Calculated properties

compound  system  theory  remark  result
C interstitial near the polar-face interfaces of SiO$_2$ on 4H-SiC, model 3  5.4 Å inside 4H-SiC at interface 2 with SiO$_2$ (C face, (000$\bar{1}$)), bonds to 1 C plus 2 Si in the +2 charge state and to 4 Si in the -2 charge state  DFT-HSE06  one site in one model; the defect moves or rebonds away from this site; its depth differs with its charge; this method missed its lab check  effective correlation energy U (charge -1) 0.31 eV
near-interface Ga vacancy in a pseudomorphic Al$_{0.5}$Ga$_{0.5}$N/GaN(0001) heterostructure  6.0 Å into Al$_{0.5}$Ga$_{0.5}$N from interface 2, the N-polarity (000$\bar{1}$) surface of GaN adjoining Al$_{0.5}$Ga$_{0.5}$N, 4 N first neighbours  TASK  one site in one model; the defect moves or rebonds away from this site; not converged with the cell's size; the same calculation in HSE06 missed its lab check  effective correlation energy U (charge +3) 0.98 eV